{"compound": "monoclinic ordered Cd0.6Zn0.4S0.4Se0.6", "space_group": "Cm, no. 8", "method": "GGA-PBE", "electron effective mass [m_e]": 0.09}
{"compound": "3R-MoSSe", "space_group": "R3m, no. 160", "system": "two-dimensional crystal, thickness of 3 layers", "method": "r²SCAN", "electron effective mass [m_e]": 0.55}
{"compound": "monoclinic ordered W0.5Mo0.5SSe", "space_group": "Cm, no. 8", "system": "two-dimensional crystal, 1-layer-thick film", "method": "r2SCAN+D3(BJ)", "electron effective mass [m_e]": 0.42}
{"compound": "monoclinic S2SeZr", "space_group": "Pm, no. 6", "method": "LDA", "electron effective mass [m_e]": 0.69}
{"compound": "trigonal Ba2N2O12Si6Sr", "space_group": "P3, no. 143", "method": "r²SCAN", "electron effective mass [m_e]": 0.51}
{"compound": "cubic ordered AlAs0.75P0.25", "space_group": "P-43m, no. 215", "method": "GGA-PBE", "electron effective mass [m_e]": 0.31}
{"compound": "triclinic ordered Mg0.5Zn0.5Ge0.5Si0.5N2", "space_group": "P1, no. 1", "method": "GGA-PBE", "electron effective mass [m_e]": 0.27}
{"compound": "orthorhombic ordered Ga0.2Al0.8P", "space_group": "Imm2, no. 44", "method": "GGA-PBE", "remark": "doubtful", "electron effective mass [m_e]": 0.34}